monoclinic Cu4O4V in #11 by DFT-HSE06 -> largest site-resolved magnetic moment 1.53 Bohr magnetons, net magnetization 0.00 T, energy by which FM order is favored over the best competing order -32 meV per magnetic atom
tetragonal Mo2NiO6 in #136 by DFT-HSE06 -> largest site-resolved magnetic moment 1.65 Bohr magnetons, net magnetization 0.00 T, energy by which FM order is favored over the best competing order -7 meV per magnetic atom